r2SCAN+D3(BJ) predicts that the In-Bi compound InBi (P-6m2) (uniaxial [0001] strain of -2%) (remark: doubtful: the k-mesh, or the interpolation on it, may be too coarse) has a density of states within about 0.2 eV of the Fermi level of 0.516 states/eV per atom, an energy relative to the unstrained cell of 0.065 meV/atom and a uniaxial stress, positive in tension of -0.637 GPa.
DFT (PBEsol) predicts that the V-W-Sn compound VW5Sn2 (P-4m2) has a density of states within about 0.2 eV of the Fermi level of 0.545 states/eV per atom.
DFT (PBEsol) predicts that In2Al3NSb4 (R3m) has a density of states within about 0.2 eV of the Fermi level of 0.185 states/eV per atom.
DFT-LDA predicts that PbSiAs2 (P3m1) has a density of states within about 0.2 eV of the Fermi level of 0.362 states/eV per atom and a mean Fermi velocity of 6.499 10⁵ m/s.
r2SCAN meta-GGA gives the hafnium zirconium titanium nitride Hf2ZrTiN4 (C2/m) (uniaxial [100] strain of -1%) a density of states within about 0.2 eV of the Fermi level of 0.357 states/eV per atom, an energy relative to the unstrained cell of 1.322 meV/atom and a uniaxial stress, positive in tension of -3.721 GPa.
rMS-RPBEl gives the Sc-Pd-Al compound Sc3Pd2Al4 (P-6) (using the Sc3Pd2In4 cell parameters) a density of states within about 0.2 eV of the Fermi level of 0.389 states/eV per atom.
HISS predicts that SrRh2SiGe (P4/nmm) (remark: doubtful) has a density of states within about 0.2 eV of the Fermi level of 0.370 states/eV per atom.
rMS-RPBEl gives the V-Ga compound VGa2 (P6222) a density of states within about 0.2 eV of the Fermi level of 0.790 states/eV per atom.
DFT (PBEsol) gives the sodium barium cadmium antimonide NaBaCdSb (P4/nmm) (remark: doubtful) a density of states within about 0.2 eV of the Fermi level of 0.341 states/eV per atom.
vdW-DF2 gives the tin germanide SnGe (C2/m) a density of states within about 0.2 eV of the Fermi level of 0.041 states/eV per atom.
TASK predicts that BaCu2InSe3S (Cm) has a density of states within about 0.2 eV of the Fermi level of 0.392 states/eV per atom.
OFR2 predicts that Ta2Se3 (P21/m) (-3% biaxial strain in the (001) plane) has a density of states within about 0.2 eV of the Fermi level of 0.414 states/eV per atom.
optB88-vdW gives WSbBi (C2/m) a density of states within about 0.2 eV of the Fermi level of 0.474 states/eV per atom.
DFT (PBEsol) predicts that the zirconium niobium boride Zr2NbB6 (R-3m) has a density of states within about 0.2 eV of the Fermi level of 0.209 states/eV per atom.
HLE17 gives C11b Cr2Al (I4/mmm) (at 4 GPa) a density of states within about 0.2 eV of the Fermi level of 0.789 states/eV per atom and a mean Fermi velocity of 2.936 10⁵ m/s.
DFT-LDA gives the niobium nickel silicide NbNiSi3 (Cmmm) (uniaxially strained by +1.6% along [001], zero transverse strain) a density of states within about 0.2 eV of the Fermi level of 0.506 states/eV per atom.
optB88-vdW+U+SOC gives the samarium nickel ruthenium germanide SmNiRuGe2 (I-4m2) a density of states within about 0.2 eV of the Fermi level of 0.557 states/eV per atom, a largest spin moment on one atom of 5.619 μB and a largest orbital moment on one atom, in size of 0.777 μB.
DFT-LDA gives the copper bismuth antimonide CuBiSb (I4mm) (remark: doubtful) a density of states within about 0.2 eV of the Fermi level of 0.455 states/eV per atom and a mean Fermi velocity of 9.551 10⁵ m/s.
r2SCAN meta-GGA gives the Ru-Cu-Al compound RuCuAl (Imma) (uniaxial [001] strain of +0.5%) a density of states within about 0.2 eV of the Fermi level of 0.532 states/eV per atom, a spin polarisation near the Fermi level of -27.91 %, a largest spin moment on one atom of 0.997 μB, an energy relative to the unstrained cell of 0.260 meV/atom and a uniaxial stress, positive in tension of 1.320 GPa.
DFT (PBEsol) gives the rubidium chromium telluride Rb3CrTe4 (I-43m) (-1.5% biaxial (001) strain at constant perpendicular cell length) a density of states within about 0.2 eV of the Fermi level of 0.511 states/eV per atom, a spin polarisation near the Fermi level of 99.80 %, a largest spin moment on one atom of 1.410 μB, an energy relative to the unstrained cell of 1.824 meV/atom and a mean in-plane stress, positive in tension of -0.505 GPa.
DFT (PBEsol) gives the Fe-Co-Pt compound Fe3Co3Pt4 (P3m1) a density of states within about 0.2 eV of the Fermi level of 1.033 states/eV per atom, a spin polarisation near the Fermi level of -44.51 % and a largest spin moment on one atom of 2.813 μB.
DFT (PBEsol) gives Sr2Mg5Si3 (P4mm) a density of states within about 0.2 eV of the Fermi level of 0.287 states/eV per atom.
HSE06 hybrid DFT predicts that the Ca-Y-Pt compound Ca3YPt4 (I4/mmm) (uniaxial [001] strain of -1.5%) has a density of states within about 0.2 eV of the Fermi level of 0.273 states/eV per atom, an energy relative to the unstrained cell of 1.150 meV/atom and a uniaxial stress, positive in tension of -1.154 GPa.
DFT (PBEsol) predicts that the Nb-Mn compound Nb5Mn (P4/mmm) (uniaxial [100] strain of +1%) has a density of states within about 0.2 eV of the Fermi level of 0.942 states/eV per atom, an energy relative to the unstrained cell of 0.856 meV/atom and a uniaxial stress, positive in tension of 1.841 GPa.